{"compound": "rhombohedral RhBO3", "space_group": "R-3c", "method": "r²SCAN", "volumetric mass density [g cm⁻³]": 5.96, "E_compound − E_competing phases [meV per atom]": -39, "cohesive energy (E_coh) [eV atom⁻¹]": 5.79}
{"compound": "hexagonal Bi2PdZr3Hf3", "space_group": "P-62m", "method": "r²SCAN", "volumetric mass density [g cm⁻³]": 11.02, "E_compound − E_competing phases [meV per atom]": -13, "cohesive energy (E_coh) [eV atom⁻¹]": 5.42, "total density of states (TDOS) at E_F [per eV per atom]": 0.58}
{"compound": "triclinic Li3PH5B", "space_group": "P1", "method": "G0W0 from r²SCAN (without spin-orbit coupling, for such light atoms)", "calculated lowest direct energy gap at the G0W0 level including spin–orbit interaction [eV]": 4.92, "calculated energy difference between the lowest direct and fundamental quasiparticle gaps (G₀W₀ including spin–orbit coupling) [eV]": 0.94}
{"compound": "Y2Ti3MoO12", "space_group": "P21", "method": "HSE06", "calculated band gap E_g [eV]": 3.73}